Calculated properties

1. In vacancy close to the interface between Al2O3 and the cation-terminated (001) surface of In0.5Ga0.5As, 6.4 Å into the In0.5Ga0.5As from interface 2, the lower cation-terminated (001) face of In0.5Ga0.5As against Al2O3, at a site bonded to 4 As: TASK (remark: one site in one model; one charge is only metastable; the defect moves or rebonds away from this site; the same calculation in HSE06 missed its lab check) (+3/+1) charge transition level above the VBM of In0.5Ga0.5As -0.09 eV, (+2/+1) charge transition level above the VBM of In0.5Ga0.5As -0.59 eV, (0/-1) charge transition level above the VBM of In0.5Ga0.5As -0.14 eV